r2SCAN meta-GGA gives heavily doped InGaZnO4 (R3m) in which 3.1×10²¹ hafnium atoms per cm³ replace 25% of the gallium atoms (gallium and zinc occupying different crystal layers, neutral dopant superlattice, r2SCAN cell parameters of the undoped host, SOC excluded) (remark: not checked against measurements) a number of free electrons per dopant of 1. DFT (PBEsol) predicts that polar orthorhombic (Pca21) ZrO2 with Y on 6.25% of the cation sites and compensating vacancies on 1.56% of the O sites (clamped to the polar phase's (111) plane at +1% biaxial strain, in its own lowest orientation, one quasi-random Zr30Y2O63 cell) (remark: not checked against measurements) has an energy relative to the polar Pca21 film of 0.0 meV per formula unit. LAK on r2SCAN geometries predicts that an O atom (bonded to 2 In, 1 Ga and 1 Zn; 3.67 Å from the defect) at interstitial H (charge -1; as a hydroxyl; nearest metals In at 2.5 Å, Zn at 2.7 Å, In at 2.7 Å, In at 2.8 Å and Zn at 3.1 Å) in a-In–Ga–Zn–O with cation ratio In:Ga:Zn = 3:1:1 (remark: such values missed their lab check; a learned potential made the glass; it may ionize in a larger cell; metals trap two of the electrons, and in HSE06 such forms are almost never as stable as charge +1) has a quadrupole coupling C_Q of ¹⁷O of 1.88 MHz. transition-state theory on optB88-vdW//r2SCAN+rVV10 gives the reaction Hf(OtBu)4 → Hf(OtBu)3* + OtBu* (Hf(OtBu)4 = tetrakis(tert-butoxo)hafnium) on hydroxylated monoclinic ZrO2(-111), with 4.5 bridging OH per nm² (1.33 nm² cell, gas at 10 Pa) (remark: r2SCAN+rVV10 missed its lab check on sticking probabilities; a lower path may exist; crowded by its periodic images; includes a rearrangement of the surface; the product can fall back, so it assumes a further step that takes 1 s; the saddle may be that of another motion; with estimated vibrations) a log10 of the net rate per site in s⁻¹, ignoring competing reactions (150 °C) of -6.0, a log10 of the net rate per site in s⁻¹, ignoring competing reactions (250 °C) of -4.7, a log10 of the net rate per site in s⁻¹, ignoring competing reactions (350 °C) of -4.2 and a log10 of the net rate per site in s⁻¹, ignoring competing reactions (450 °C) of -6.1. ωB97M-V/SMD//B3LYP-D4 with no outer waters gives [Cu(NH3)2(OH)(H2O)2]⁺(aq) (square pyramidal, doublet) a lowest Wiberg bond order from Cu to ammonia of 0.22, a highest Wiberg bond order from Cu to ammonia of 0.25, a Wiberg bond order from Cu to hydroxide of 0.32, a lowest Wiberg bond order from Cu to water of 0.05 and a highest Wiberg bond order from Cu to water of 0.13. r2SCAN + T-matrix and Boltzmann transport gives the point defect Sn_Mg in MgO (defect conc. 1E20/cm³, charge 0) (remark: this method missed its lab check) a reduction of the lattice thermal conductivity at 300 K of 33 % and an added thermal resistivity at 300 K of 9.2 m K/kW. DFT (PBEsol) predicts that a single Mo adatom at an A step (with a square microfacet) of Ir(111) (remark: the same calculation in r2SCAN+rVV10 missed its lab check on barriers) has a hopping barrier on the upper terrace of 0.604 eV, a hopping barrier along the step's foot of 1.248 eV, a barrier for descending the step by a hop, from its upper edge of 1.072 eV, a Ehrlich-Schwoebel barrier by a hop (descent saddle less terrace saddle) of 0.320 eV, a barrier for descending the step by exchange, from its upper edge of 0.669 eV and a Ehrlich-Schwoebel barrier by exchange (descent saddle less terrace saddle) of -0.083 eV. r2SCAN meta-GGA predicts that polar o-HfO2 with 9.38% of the cations replaced by Be and 4.69% of the O sites left vacant as compensation (cell and ions relaxed to zero stress, single Hf29Be3O61 SQS cell) (remark: not checked against measurements; the polar phase is strongly distorted; a more distorted form of the stress-free polar phase is lower) has a lattice constant a of 5.216 Å, a lattice constant b of 5.047 Å and a lattice constant c of 5.033 Å. r2SCAN+rVV10 predicts that iPrOH adsorbed on a free monolayer of h-BN (coverage 0.74 × 10¹⁴ cm⁻², molecular state) (remark: not checked against measurements) has an adsorption energy (negative if bound) of -0.31 eV. ωB97M-V//ωB97X-D3(BJ) gives WCl2Br2⁻ formation by gas-phase elimination of atomic Br from WCl2Br3⁻ (remark: not checked against measurements; far from the other functionals) a dissociation energy at 0 K of 3.18 eV. HSE06 on r2SCAN geometries predicts that a Zn atom (neighbours O at 1.89, 1.92 and 1.97 Å; nearest metal Ga at 2.91 Å; 2.0 Å from the defect) at an O vacancy holding one H (charge 0; as H on metal; the missing O was bonded to 2 Ga and 1 Zn; nearest metals Ga at 1.8 Å, Zn at 2.0 Å, Ga at 2.2 Å, Ga at 2.6 Å and Ga at 2.8 Å) in amorphous oxide of Ga and Zn in the atomic ratio 5:1 (remark: not checked against measurements; a learned potential made the glass; the isotropic part lacks core polarization; this form is never the stable one in HSE06) has an isotropic ⁶⁷Zn hyperfine coupling of 135 MHz, a principal ⁶⁷Zn hyperfine value (smallest in size) of 127 MHz, a principal ⁶⁷Zn hyperfine value (middle in size) of 128 MHz and a principal ⁶⁷Zn hyperfine value (largest in size) of 149 MHz. CCSD(T)//ωB97X-D3(BJ) gives the gas-phase ion-pair formation e⁻ + GeCl(OH)3 → Ge(OH)3⁺ + Cl⁻ + e⁻ (remark: not checked against measurements) a thermochemical threshold energy at 0 K of 8.28 eV. r2SCAN+rVV10 gives a shorted Hf0.5Zr0.5O2-based FeCAP (Pca21 phase, (111) orientation) with Rh(111) electrodes (6 cation planes thick, ordered alloy, fcc Rh strained to fit the film, abrupt single-domain model, polarization counted from cubic fluorite, polarized from bottom to top, with one O vacancy in the outermost layer at the bottom interface, one per 45 Å², neutral cell) (remark: not checked against measurements) a vacancy formation energy (relative to O2 at 0 K, uncorrected) of 3.20 eV, a number of electrons that the defect gives the bottom electrode's own atoms (Bader) of 0.88 and a number of electrons that the defect gives the top electrode's own atoms (Bader) of 0.02. PBEsol (partly with r2SCAN force constants) + T-matrix and Boltzmann transport gives the point defect Mo_B in c-BP (charge state -1, free-carrier scattering neglected, defect concentration 1 × 10²⁰ cm⁻³) (remark: the same calculation in r2SCAN missed its lab check on dopants that give free carriers; from a small supercell, whose images affect the defect strongly) a lattice thermal conductivity at 300 K (free paths limited by boundaries to 20 nm) of 24.9 W/(m K), a lattice thermal conductivity at 300 K (free paths limited by boundaries to 100 nm) of 52.0 W/(m K) and a lattice thermal conductivity at 300 K (free paths limited by boundaries to 1000 nm) of 81.3 W/(m K). r2SCAN+rVV10 predicts that a 4-layer stack of InSe in AbbA CaaC AccA CbbC stacking (sites lettered from the bottom, anions in capitals) (remark: not checked against measurements) has a valence band maximum relative to the vacuum above (at 0.11 of the way from Γ to K) of -5.729 eV, a share of the valence band maximum on layer 1 from the bottom of 15 %, a share of the valence band maximum on layer 2 from the bottom of 35 %, a share of the valence band maximum on layer 3 from the bottom of 35 %, a share of the valence band maximum on layer 4 from the bottom of 15 % and a conduction band minimum relative to the vacuum above (at Γ) of -4.542 eV. optB88-vdW//rev-vdW-DF2 predicts that the surface reaction WOF4(ads) + SiH3(ads) → WOF3(ads) + SiH3F(ads) on Si-terminated tetragonal WSi2(112) (remark: the same calculation in rev-vdW-DF2 missed its lab check; the path may rise further; only an estimate, as no saddle converged) has an activation barrier from the separately adsorbed reactants of 0.28 eV.